Computed values

r²SCAN+rVV10 run on a 4-atom Au cluster on bare α-Al2O3(0001), lowest flat-lying form (remark: the flat form isn't level) finished: minimum Au–Au distance within the cluster = 2.52 Å, closest contact with a surface O atom = 2.12 Å, cluster net charge from Bader analysis = -0.22 e, net spin magnetisation of the cluster by Hirshfeld partitioning = 0.0 Bohr magnetons, adhesion energy of the cluster to the support, without cluster relaxation energy (positive = attractive) = 3.48 eV
r²SCAN+rVV10 run on a 5-atom Au cluster on Si(111), with one CH3 on each top Si atom, lowest flat-lying form finished: minimum Au–Au distance within the cluster = 2.58 Å, closest contact with a surface H atom = 2.78 Å, cluster net charge from Bader analysis = -0.22 e, net spin magnetisation of the cluster by Hirshfeld partitioning = 0.8 Bohr magnetons, adhesion energy of the cluster to the support, without cluster relaxation energy (positive = attractive) = 0.98 eV
r²SCAN+rVV10 run on a 4-atom Au cluster on Ag(111), lowest flat-lying form finished: minimum Au–Au distance within the cluster = 2.79 Å, closest contact with a surface Ag atom = 2.74 Å, cluster net charge from Bader analysis = -0.80 e, net spin magnetisation of the cluster by Hirshfeld partitioning = 0.0 Bohr magnetons, adhesion energy of the cluster to the support, without cluster relaxation energy (positive = attractive) = 6.87 eV
r²SCAN+rVV10 run on Au_2/TiN(100) (clean surface), lowest heaped or upright form finished: minimum Au–Au distance within the cluster = 2.48 Å, closest contact with a surface N atom = 2.08 Å, cluster net charge from Bader analysis = -0.36 e, net spin magnetisation of the cluster by Hirshfeld partitioning = 0.0 Bohr magnetons, adhesion energy of the cluster to the support, without cluster relaxation energy (positive = attractive) = 2.45 eV
r²SCAN+rVV10 run on Au6 adsorbed on single-layer 1T-HfS2, lowest flat-lying form (remark: the flat form isn't level) finished: minimum Au–Au distance within the cluster = 2.63 Å, closest contact with a surface S atom = 2.45 Å, cluster net charge from Bader analysis = 0.11 e, net spin magnetisation of the cluster by Hirshfeld partitioning = 0.0 Bohr magnetons, adhesion energy of the cluster to the support, without cluster relaxation energy (positive = attractive) = 2.54 eV
DFT (PBEsol) run on a 4-atom Au cluster on bare θ-TaN(0001), ending in Ta, lowest flat-lying form finished: minimum Au–Au distance within the cluster = 2.89 Å, closest contact with a surface Ta atom = 2.67 Å, cluster net charge from Bader analysis = -2.46 e, net spin magnetisation of the cluster by Hirshfeld partitioning = 0.0 Bohr magnetons, adhesion energy of the cluster to the support, without cluster relaxation energy (positive = attractive) = 12.84 eV
r²SCAN+rVV10 run on Au_4/AlN(10-10) (clean surface), lowest heaped or upright form finished: minimum Au–Au distance within the cluster = 2.53 Å, closest contact with a surface N atom = 2.07 Å, cluster net charge from Bader analysis = -0.79 e, net spin magnetisation of the cluster by Hirshfeld partitioning = 0.0 Bohr magnetons, adhesion energy of the cluster to the support, without cluster relaxation energy (positive = attractive) = 5.85 eV
r²SCAN+rVV10 run on Au_3/α-cristobalite SiO2(101) with 4.9 single Si–OH groups per nm², lowest heaped or upright form finished: minimum Au–Au distance within the cluster = 2.60 Å, closest contact with a surface O atom = 2.18 Å, cluster net charge from Bader analysis = -0.02 e, net spin magnetisation of the cluster by Hirshfeld partitioning = 0.9 Bohr magnetons, adhesion energy of the cluster to the support, without cluster relaxation energy (positive = attractive) = 1.53 eV
r²SCAN+rVV10 run on Au2 cluster on Ru(0001), lowest flat-lying form (remark: the program warned about an electronic state) finished: minimum Au–Au distance within the cluster = 2.81 Å, closest contact with a surface Ru atom = 2.68 Å, cluster net charge from Bader analysis = -0.50 e, net spin magnetisation of the cluster by Hirshfeld partitioning = 0.0 Bohr magnetons, adhesion energy of the cluster to the support, without cluster relaxation energy (positive = attractive) = 5.58 eV
r²SCAN+rVV10 run on Au3 cluster on Ta(110), lowest heaped or upright form finished: minimum Au–Au distance within the cluster = 2.64 Å, closest contact with a surface Ta atom = 2.68 Å, cluster net charge from Bader analysis = -1.61 e, net spin magnetisation of the cluster by Hirshfeld partitioning = 0.0 Bohr magnetons, adhesion energy of the cluster to the support, without cluster relaxation energy (positive = attractive) = 8.46 eV
DFT (PBEsol) run on Au4 cluster on Ti(0001), lowest flat-lying form (remark: the program warned about an electronic state; the slab's magnetism may be an artefact) finished: minimum Au–Au distance within the cluster = 3.17 Å, closest contact with a surface Ti atom = 2.55 Å, net spin magnetisation of the cluster by Hirshfeld partitioning = 0.0 Bohr magnetons, adhesion energy of the cluster to the support, without cluster relaxation energy (positive = attractive) = 15.54 eV
r²SCAN+rVV10 run on Au_3 cluster on 1L-MoS2, lowest heaped or upright form finished: minimum Au–Au distance within the cluster = 2.58 Å, closest contact with a surface S atom = 2.30 Å, cluster net charge from Bader analysis = 0.05 e, net spin magnetisation of the cluster by Hirshfeld partitioning = 0.5 Bohr magnetons, adhesion energy of the cluster to the support, without cluster relaxation energy (positive = attractive) = 2.32 eV